Computed values

* In3AlN3As (Cm), on the lattice of Ga3AlN3As: AM05 DOS near EF (about ±0.2 eV) 0.092 states/eV per atom